Computed values

Task: estimate the transition-state theory on optB88-vdW//r2SCAN+rVV10 (no better than guessing on published processes) result for the initial uptake of HfI4 with no inhibitor on bare Co(0001) versus amorphous SiO2 with 4.1 OH per nm² (precursor at 10 Pa) (remark: r2SCAN+rVV10 missed its lab check on sticking probabilities; first steps on ideal surfaces, not a film's selectivity; one patch of a glass that a learned potential made; the reference surface relaxed to a lower form; the slab has a lower form; this approach missed its lab check on selectivity; uptake on Co(0001) may be too high).
Answer: log10 uptake rate on Co(0001) minus log10 uptake rate on SiO₂ at 150 °C 0.0, log10 uptake rate on Co(0001) minus log10 uptake rate on SiO₂ at 250 °C 0.0 and log10 uptake rate on Co(0001) minus log10 uptake rate on SiO₂ at 350 °C 0.0